compound  case  theory  H-H bond length within the adsorbate [Å]
H$_2$ adsorbed on the Al-terminated Al$_3$Ti(110) surface precovered with 17.1 Al atoms/nm²  surface cell area 1.4 nm²  rev-vdW-DF2  0.75
H$_2$ adsorbate on a tetragonal WSi$_2$(112) slab with Si termination and a pre-existing Si adlayer of 12.1 atoms/nm²  surface cell area 1.24 nm²  rev-vdW-DF2  0.75